1. TiMoSeTe3 (P3m1), Te-site P (site 1 of 3), site fraction 1/12: DFT (LDA) DOS near E_F (about ±0.4 eV) 0.440 states/eV per atom
2. Zr2InN (P6_3/mmc), In-site Ge, site fraction 1/8: DFT-PBEsol DOS near E_F (about ±0.4 eV) 0.400 states/eV per atom
3. SrYCoO4 (I4mm), Sr-site Ca, site fraction 1/5: DFT (r2SCAN) (remark: doubtful: the average over energy may be far from the value at the Fermi level itself, and can even change the other way) DOS near E_F (about ±0.4 eV) 0.032 states/eV per atom
4. D019 yttrium trialuminide, Al-site Zn, site fraction 1/18: revPBE DOS near E_F (about ±0.4 eV) 0.359 states/eV per atom
5. dipalladium silicide (P31m): DFT (r2SCAN) DOS near E_F (about ±0.4 eV) 0.188 states/eV per atom
6. NbW2MoSe8 (Pmm2): PBE+D3(BJ) (remark: doubtful) DOS near E_F (about ±0.4 eV) 0.283 states/eV per atom
7. HfNbCrN3 (P3m1), neutral Hf vacancy defect, periodic cell with 24 atoms: optB86b-vdW (remark: doubtful: the cells may differ in a second way, such as a distortion that only some of them made, so their differences needn't come from the stated change) DOS near E_F (about ±0.4 eV) 0.319 states/eV per atom, electron spin polarization in an energy window around E_F 2.99 %, net μ_spin per cell 9.951 μB, highest spin magnetic moment among all atomic sites 2.458 μB
8. WVS4 (P-6m2), S-site P (next to 3 W), dopant: P, 25%: WC DOS near E_F (about ±0.4 eV) 0.672 states/eV per atom, electron spin polarization in an energy window around E_F -7.16 %, net μ_spin per cell 0.639 μB, highest spin magnetic moment among all atomic sites 0.517 μB